First-principles data

compound, system, method, remark, depth of the bulk valence band maximum below the average of the two surface vacuum levels [eV]
a free-standing (110) film of 8 cation layers cut from polar orthorhombic (Pca21) HfO2, "polar axis c, with 1 × (3 O replaced by 2 N) on each face per 36 Å² cell", one-shot HSE06 on r2SCAN+rVV10 orbitals and geometries, this method missed its lab check; the k-mesh can miss a band edge, 6.87